Y2SSe2 in P-6m2, on the lattice of La2SSe2 / PBE / electron effective mass 0.98 m0
HgBe2SeTe2 in I-4m2 / WC / electron effective mass 0.12 m0